According to transition-state theory on optB88-vdW//r2SCAN+rVV10, tetrakis(dimethylamido)hafnium adsorbed on a full inhibitor layer of benzotriazole (bound by benzotriazole → C6H5N3*; 1.9 per nm²) on bare Ru(0001) surface (10 Pa gas pressure, 1.57 nm² cell) (remark: not checked against measurements; with estimated vibrations) has a log10 of the equilibrium fractional coverage by the intact molecule, ignoring reactions (250 °C) of -6.2. According to transition-state theory on r2SCAN+rVV10, (1-ethyl-1,4-cyclohexadiene)(ethylbenzene)ruthenium adsorbed on a full inhibitor layer of butylphosphonic acid (bound by BuPO3H2 + OH* → PC4H10O3* + H2O; 3.4 per nm²) on amorphous SiO2 with 4.1 OH per 100 Å² of surface (10 Pa gas pressure, 1.45 nm² cell) (remark: not checked against measurements; one patch of a glass that a learned potential made; the slab has a lower form; with estimated vibrations) has a log10 of the equilibrium fractional coverage by the intact molecule, ignoring reactions (250 °C) of -8.0. According to transition-state theory on optB88-vdW//r2SCAN+rVV10, MoCl5 adsorbed on a full inhibitor layer of HCOOH (bound by HCOOH → CHO2* + ½ H2; 7.4 per nm²) on bare W(110) (1.48 nm² cell, gas at 10 Pa) (remark: not checked against measurements; with estimated vibrations) has a log10 of the equilibrium fractional coverage by the intact molecule, ignoring reactions (400 °C) of -0.6. According to transition-state theory on ωB97M-V//r2SCAN+rVV10, MoO2Cl2 adsorbed on a full inhibitor layer of butyltrihydroxysilane (bound by Si(nBu)(OH)3 + NH2* → SiC4H11O3* + NH3; 3.4 per nm²), less one molecule per cell, on amorphous Si3N4 with 4.3 NH2 and 4.3 NH per nm² (1.16 nm² cell, gas at 10 Pa) (remark: not checked against measurements; one patch of a glass that a learned potential made; the reference layer relaxed to a lower form; the slab has a lower form; with estimated vibrations) has a log10 of the equilibrium fractional coverage by the intact molecule, ignoring reactions (400 °C) of -3.8. At the transition-state theory on rev-vdW-DF2//r2SCAN+rVV10 level, H2O adsorbed on a full inhibitor layer of trichloro(propyl)silane (bound by Si(nPr)Cl3 → SiC3H7Cl2* + Cl*; 2.0 per nm²) on bare Cu(111) surface (10 Pa gas pressure, 1.48 nm² cell) (remark: r2SCAN+rVV10 missed its lab check on layers' densities and losses; includes a rearrangement of the surface) shows a log10 of the equilibrium fractional coverage by the intact molecule, ignoring reactions (250 °C) of -9.5. At the transition-state theory on optB88-vdW//r2SCAN+rVV10 level, MoCl5 adsorbed on a full inhibitor layer of pyrrole (bound by pyrrole → C4H4N* + ½ H2; 3.9 per nm²) on clean TiN (100) facet (10 Pa gas pressure, 1.78 nm² cell) (remark: not checked against measurements; with estimated vibrations) shows a log10 of the equilibrium fractional coverage by the intact molecule, ignoring reactions (400 °C) of -1.1. According to transition-state theory on HSE06-D3(BJ)//r2SCAN+rVV10, Mo(CO)6 adsorbed on a full inhibitor layer of bis(dimethylamino)dimethylsilane (bound by SiMe2(NMe2)2 + H* → SiC4H12N* + C2H7N; 1.8 per nm²) on amorphous Al2O3 with 7.2 OH per 100 Å² of surface (10 Pa gas pressure, 1.11 nm² cell) (remark: not checked against measurements; one patch of a glass that a learned potential made; the slab has a lower form; with estimated vibrations) has a log10 of the equilibrium fractional coverage by the intact molecule, ignoring reactions (250 °C) of -7.7. According to transition-state theory on rev-vdW-DF2//r2SCAN+rVV10, bis(2,4-dimethylpentadienyl)ruthenium adsorbed on bare Mo(110) surface (10 Pa gas pressure, 1.12 nm² cell) (remark: this method missed its lab check on desorption; the adsorbed molecule has a nearly broken bond) has a log10 of the equilibrium fractional coverage by the intact molecule, ignoring reactions (250 °C) of 0.0. According to transition-state theory on HSE06-D3(BJ)//r2SCAN+rVV10, HfCl4 adsorbed on a full inhibitor layer of bis(dimethylamino)dimethylsilane (bound by SiMe2(NMe2)2 + H* → SiC4H12N* + C2H7N; 1.4 per nm²) on Cu2O(100) with 5.6×10¹⁴ cm⁻² bridging OH (copper native oxide model) (10 Pa gas pressure, 1.43 nm² cell) (remark: not checked against measurements; with estimated vibrations) has a log10 of the equilibrium fractional coverage by the intact molecule, ignoring reactions (250 °C) of 0.0.